Compound, Case, Method, Remark, ΔE_ads relative to the clean surface (positive = weaker adsorption) [eV]
CH3O adsorbed on Ru(10-15) precovered with 1.2 dmbd per nm², "1.69 nm² cell, dmbd: 2,3-dimethylbutadiene", RPBE//rev-vdW-DF2, the same calculation in rev-vdW-DF2 missed its lab check on clean surfaces; the clean surface's cell may differ in width, 0.00
NH2NH adsorbed on the (110) face of molybdenum with an existing adlayer of 2.3 EtCp/nm², slab cell with a surface area of 1.75 nm², rev-vdW-DF2, this method missed its lab check on clean surfaces; the clean surface's cell may differ in width, 0.72
HCOO adsorbed on Ir(211) precovered with 1.6 (Cp) per nm², 1.82 nm² cell, RPBE//rev-vdW-DF2, the same calculation in rev-vdW-DF2 missed its lab check on clean surfaces; the clean surface's cell may differ in width, 0.06